{"compound": "aqueous-phase oxidation of Si(OH)3-SiH2OH (a model cluster for silicon) by HO2⁻ at the Si-Si bond", "system": "reactants plus 3 explicit H2O, etchant conc. 1 M, multistep oxidative route", "method": "r2SCAN-D4/SMD//B3LYP-D4", "remark": "this method missed its lab check", "G(reactant complex) − G(separated reactants) at 25 °C [kJ mol⁻¹]": -25.4, "Gibbs free energy change from the isolated reactants to the first intermediate, in which the bond remains intact, at 25 °C [kJ mol⁻¹]": -14.5, "Gibbs energy of the second transition state relative to the separated reactants (Si-O forms and Si-O breaks, 25 °C) [kJ/mol]": 4.7, "Gibbs free energy change from the separated reactants to the second intermediate, an adduct, at 25 °C [kJ mol⁻¹]": -13.5, "Gibbs energy of the third transition state relative to the separated reactants (Si-O forms, Si-Si breaks, O-O breaks and H transfer, 25 °C) [kJ/mol]": -21.4, "relative Gibbs energy of the post-reaction complex (25 °C, separated reactants as zero) [kJ mol⁻¹]": -601.4}